{"compound": "tetragonal TiMo2", "space_group": "I4/mmm, No. 139", "method": "EAM (force field)", "K_0 [GPa]": 201}
{"compound": "tetragonal Ti2RuAl5", "space_group": "P4/mmm, No. 123", "method": "MACE-MPA-0 (machine-learned potential)", "formation enthalpy [eV atom⁻¹]": -0.4}